Within transition-state theory on RPBE with r2SCAN+rVV10's prefactor, P/TiN(100) (single adatom, bare surface) (remark: the same calculation in r2SCAN+rVV10 missed its lab check on barriers; the program warned about an electronic state) is found to have a rate constant k_hop(25 °C) per path, easiest direction of 3.9e-08 s⁻¹, a rate constant k_hop(100 °C) per path, easiest direction of 0.00043 s⁻¹, a rate constant k_hop(250 °C) per path, easiest direction of 17 s⁻¹ and a rate constant k_hop(400 °C) per path, easiest direction of 6300 s⁻¹.

Within HSE06-D3(BJ)//r2SCAN+rVV10, the etch step (*Si)SiCl3 + Cl(g) → *Si• + SiCl4(g) (Cl• breaking the last Si-Si back bond; once the site has reacted with 2 HCl) on Si(100)-(2×1):H with one H on each dimer atom (1.18 nm² supercell) (remark: this method missed its lab check on barriers; a barrierless path may exist; its electronic state is in doubt; semilocal DFT tends to lower or remove radicals' barriers; the saddle covers only a later part of the step) is found to have a forward activation energy, relative to the initial state (IS) of 0.01 eV and a highest overall barrier between any state and a later state, with the desorption step counted of 0.52 eV.